Calculated properties

HfPt4S4Se6 (space group C2/m) was studied in optB88-vdW (remark: doubtful: it includes the strain energy of another functional's geometry), where its formation energy from the elements equals -0.67 eV/atom.
the (001) TiTaO4 surface (space group P2_1/c) (film thickness 10.1 Å) was studied in r2SCAN, where its magnetization M equals 0.17 Bohr magnetons per atom.
Within HSE06, a silver dopant on a platinum site in SrPtGa3 (space group I4mm) (1 of 5 replaced) is found to have an energy of substitution of 1.79 eV.
Within r2SCAN, a tin dopant on a zirconium site (6-fold site) in Zr3AlC2 MAX phase (space group P6_3/mmc) (1 of 18 replaced) is found to have a N(E) within ~0.4 eV of EF of 0.277 states/eV per atom.